First-principles data

crystal, space group, case, functional, lattice constant a [Å], lattice constant c [Å], density [g/cm³], mean distance to the nearest neighbour [Å], shortest distance from Hf to its first shell of neighbours [Å], longest distance from Hf to its first shell of neighbours [Å]
HfZrO4, P-4m2, -3% biaxial strain in the (001) plane, PBEsol, 3.462, 5.233, 8.834, 2.037, 2.031, 2.031